First-principles data

Q: What does r2SCAN meta-GGA give for cubic B6Zr (space group Pm-3m)?
A: The net magnetic moment is 0.00 μB/atom.

Task: estimate the r²SCAN+rVV10 result for tetragonal Cu3InTe4 (space group I-42m).
Answer: net magnetic moment 0.00 μB/atom

Task: estimate the r²SCAN+rVV10 result for orthorhombic In2NSc4 (space group Cmmm) (remark: the magnetic order is undecided).
Answer: net magnetic moment 0.00 μB/atom

Q: What does r2SCAN meta-GGA give for tetragonal CaGe6Rh4 (space group I-42m)?
A: The net magnetic moment is 0.00 μB/atom.

Task: estimate the HSEsol result for monoclinic O48PbSr7Ta16 (space group Cm).
Answer: net magnetic moment 0.00 μB/atom

Task: estimate the vdW-DF3-opt2 result for Pb3TeSe2 (space group P-3m1).
Answer: net magnetic moment 0.00 μB/atom

Q: What does r2SCAN meta-GGA give for chalcopyrite MgN2Si?
A: The net magnetic moment is 0.00 μB/atom.

Q: What does r2SCAN meta-GGA give for triclinic La27Pt17W (space group P1)?
A: The net magnetic moment is 0.00 μB/atom.

Q: What does r2SCAN meta-GGA give for hexagonal Pb2Rh3Sb (space group P6/mmm)?
A: The net magnetic moment is 0.00 μB/atom.

Q: What does r²SCAN+rVV10 give for monoclinic Cd2Pb2Sb3 (space group C2/m)?
A: The net magnetic moment is 0.00 μB/atom.

Q: What does r²SCAN+U give for monoclinic Ba7Cu24O32Sc (space group Cm) (remark: the magnetic order is undecided)?
A: The net magnetic moment is 0.13 μB/atom.

Q: What does r²SCAN+rVV10 give for monoclinic Bi2CaMn2 (space group P2_1/m)?
A: The net magnetic moment is 0.00 μB/atom.